Computed values

a-In–As–Se (15 at.% In, 45 at.% As and 40 at.% Se) | r²SCAN+rVV10 (remark: a learned potential made the glass) | mean Born charge (As) 0.52 e | mean Born charge (In) 3.20 e | mean Born charge (Se) -1.79 e
amorphous Ga39In39Zn22 oxide | r²SCAN+rVV10 (remark: a learned potential made the glass) | mean Born charge (Ga) 2.89 e | mean Born charge (In) 3.23 e | mean Born charge (O) -2.06 e | mean Born charge (Zn) 2.16 e
a-TaZrSiO$_x$ (Ta:Zr:Si = 65:27:8) | r²SCAN+rVV10 (remark: a learned potential made the glass) | mean Born charge (O) -2.46 e | mean Born charge (Si) 3.87 e | mean Born charge (Ta) 6.06 e | mean Born charge (Zr) 5.48 e
amorphous indium magnesium oxide (Mg/(In+Mg) = 0.1) | r²SCAN+rVV10 (remark: a learned potential made the glass) | mean Born charge (In) 3.21 e | mean Born charge (Mg) 2.03 e | mean Born charge (O) -2.14 e
a-Si$_{0.554}$N$_{0.446}$:H (35 at.% H, 2.274 g/cc) | r²SCAN+rVV10 (remark: a learned potential made the glass) | mean Born charge (H) -0.46 e | mean Born charge (N) -2.52 e | mean Born charge (Si) 2.48 e
a-Al-Mg-Y-O-N (cation ratio Al:Mg:Y = 51:29:20, N/(N+O) = 0.11) | r²SCAN+rVV10 (remark: a learned potential made the glass) | mean Born charge (Al) 2.59 e | mean Born charge (Mg) 2.01 e | mean Born charge (N) -2.27 e | mean Born charge (O) -2.00 e | mean Born charge (Y) 3.59 e
a-ZnAlGaMgO$_x$ (Zn:Al:Ga:Mg = 51:35:7:7) | r²SCAN+rVV10 (remark: a learned potential made the glass) | mean Born charge (Al) 2.68 e | mean Born charge (Ga) 2.83 e | mean Born charge (Mg) 2.04 e | mean Born charge (O) -1.92 e | mean Born charge (Zn) 2.04 e
amorphous In54Al25W12Zn9 oxide | r²SCAN+rVV10 (remark: a learned potential made the glass) | mean Born charge (Al) 2.89 e | mean Born charge (In) 3.28 e | mean Born charge (O) -2.08 e | mean Born charge (W) 5.69 e | mean Born charge (Zn) 2.22 e
a-SnGeInO$_x$ (Sn:Ge:In = 43:29:28) | r²SCAN+rVV10 (remark: a learned potential made the glass) | mean Born charge (Ge) 3.62 e | mean Born charge (In) 3.38 e | mean Born charge (O) -2.02 e | mean Born charge (Sn) 4.08 e
a-Ge–As–Se (14 at.% Ge, 22 at.% As and 64 at.% Se) | r²SCAN+rVV10 (remark: a learned potential made the glass) | mean Born charge (As) 1.68 e | mean Born charge (Ge) 2.45 e | mean Born charge (Se) -1.11 e
a-SiBaAlPO$_x$ (Si:Ba:Al:P = 68:16:10:6) | r²SCAN+rVV10 (remark: a learned potential made the glass) | mean Born charge (Al) 2.70 e | mean Born charge (Ba) 2.60 e | mean Born charge (O) -1.69 e | mean Born charge (P) 3.46 e | mean Born charge (Si) 3.20 e
a-In–Ge–Te (15 at.% In, 15 at.% Ge and 70 at.% Te) | r²SCAN+rVV10 (remark: a learned potential made the glass) | mean Born charge (Ge) 2.14 e | mean Born charge (In) 2.98 e | mean Born charge (Te) -1.11 e
a-Ge–Sb–Te (14 at.% Ge, 36 at.% Sb and 50 at.% Te) | r²SCAN+rVV10 (remark: a learned potential made the glass) | mean Born charge (Ge) 2.04 e | mean Born charge (Sb) 2.50 e | mean Born charge (Te) -2.33 e
a-Ge–Si–Te–Se (28 at.% Ge, 17 at.% Si, 29 at.% Te and 26 at.% Se) | r²SCAN+rVV10 (remark: a learned potential made the glass) | mean Born charge (Ge) 1.70 e | mean Born charge (Se) -1.69 e | mean Born charge (Si) 2.02 e | mean Born charge (Te) -1.32 e
a-Si$_{0.441}$B$_{0.103}$N$_{0.456}$:H (32 at.% H, 2.419 g/cc) | r²SCAN+rVV10 (remark: a learned potential made the glass) | mean Born charge (B) 1.58 e | mean Born charge (H) -0.44 e | mean Born charge (N) -2.48 e | mean Born charge (Si) 2.66 e
amorphous Ge22Sb9Te45Se24 | r²SCAN+rVV10 (remark: a learned potential made the glass) | mean Born charge (Ge) 2.41 e | mean Born charge (Sb) 2.85 e | mean Born charge (Se) -1.80 e | mean Born charge (Te) -0.75 e
a-Al-Mg-B-O-N (cation ratio Al:Mg:B = 61:23:16, N/(N+O) = 0.47) | r²SCAN+rVV10 (remark: a learned potential made the glass) | mean Born charge (Al) 2.60 e | mean Born charge (B) 1.84 e | mean Born charge (Mg) 2.03 e | mean Born charge (N) -2.23 e | mean Born charge (O) -1.96 e
a-As–Se–S (43 at.% As, 17 at.% Se and 40 at.% S) | r²SCAN+rVV10 (remark: a learned potential made the glass) | mean Born charge (As) 1.76 e | mean Born charge (S) -1.40 e | mean Born charge (Se) -1.15 e
amorphous hafnium aluminum oxide (Al/(Hf+Al) = 0.2) | r²SCAN+rVV10 (remark: a learned potential made the glass) | mean Born charge (Al) 3.05 e | mean Born charge (Hf) 4.90 e | mean Born charge (O) -2.39 e
a-Ge–As–Te–Se (23 at.% Ge, 18 at.% As, 18 at.% Te and 41 at.% Se) | r²SCAN+rVV10 (remark: a learned potential made the glass) | mean Born charge (As) 0.93 e | mean Born charge (Ge) 2.31 e | mean Born charge (Se) -1.45 e | mean Born charge (Te) -0.62 e
a-Si-Al-O-N (cation ratio Si:Al = 55:45, N/(N+O) = 0.31) | r²SCAN+rVV10 (remark: a learned potential made the glass) | mean Born charge (Al) 2.80 e | mean Born charge (N) -2.19 e | mean Born charge (O) -1.88 e | mean Born charge (Si) 3.23 e
amorphous Si73H27 at 2.090 g/cm³ | r²SCAN+rVV10 (remark: a learned potential made the glass) | mean Born charge (H) -0.63 e | mean Born charge (Si) 0.23 e
amorphous Al34Ge31Si30Sr5 oxide | r²SCAN+rVV10 (remark: a learned potential made the glass) | mean Born charge (Al) 2.73 e | mean Born charge (Ge) 3.28 e | mean Born charge (O) -1.70 e | mean Born charge (Si) 3.19 e | mean Born charge (Sr) 2.45 e
a-Zn-In-O (cation ratio Zn:In = 60:40) | r²SCAN+rVV10 (remark: a learned potential made the glass) | mean Born charge (In) 3.18 e | mean Born charge (O) -2.11 e | mean Born charge (Zn) 2.12 e
a-AlTiScO$_x$ (Al:Ti:Sc = 56:29:15) | r²SCAN+rVV10 (remark: a learned potential made the glass) | mean Born charge (Al) 3.01 e | mean Born charge (O) -2.15 e | mean Born charge (Sc) 3.74 e | mean Born charge (Ti) 4.44 e
amorphous As30Ge20Te50 | r²SCAN+rVV10 (remark: a learned potential made the glass) | mean Born charge (As) 0.35 e | mean Born charge (Ge) 2.01 e | mean Born charge (Te) -1.03 e
a-Ge–Sb–Se (15 at.% Ge, 34 at.% Sb and 51 at.% Se) | r²SCAN+rVV10 (remark: a learned potential made the glass) | mean Born charge (Ge) 2.32 e | mean Born charge (Sb) 2.05 e | mean Born charge (Se) -2.05 e
a-LaAlHfO$_x$ (La:Al:Hf = 59:31:10) | r²SCAN+rVV10 (remark: a learned potential made the glass) | mean Born charge (Al) 2.66 e | mean Born charge (Hf) 4.56 e | mean Born charge (La) 4.03 e | mean Born charge (O) -2.36 e
a-LaHfBiO$_x$ (La:Hf:Bi = 50:36:14) | r²SCAN+rVV10 (remark: a learned potential made the glass) | mean Born charge (Bi) 3.84 e | mean Born charge (Hf) 4.80 e | mean Born charge (La) 4.19 e | mean Born charge (O) -2.60 e
a-Ge–Sb–Se (22 at.% Ge, 22 at.% Sb and 56 at.% Se) | r²SCAN+rVV10 (remark: a learned potential made the glass) | mean Born charge (Ge) 2.27 e | mean Born charge (Sb) 2.50 e | mean Born charge (Se) -1.88 e
amorphous Zn61Sn39 oxide | r²SCAN+rVV10 (remark: a learned potential made the glass) | mean Born charge (O) -2.07 e | mean Born charge (Sn) 3.97 e | mean Born charge (Zn) 2.17 e
a-In-Sn-O (cation ratio In:Sn = 54:46) | r²SCAN+rVV10 (remark: a learned potential made the glass) | mean Born charge (In) 3.35 e | mean Born charge (O) -2.12 e | mean Born charge (Sn) 4.03 e